Crystal	Space group	Case	Functional	Largest spin moment on one atom [μB]
CuCl3	C2/m	-1.2% uniaxial strain along [001]	HSE06+D3(BJ)	0.776
Mn4HgSeTe4	I-4	on the lattice of Cd4HgSeTe4	HSE06 hybrid DFT	4.672
CuPtF6	R-3	+2% uniaxial strain along [0001]	HSE06 hybrid DFT	0.873
K3EuBi2S6	C2/m	-	HSE06 hybrid DFT	6.126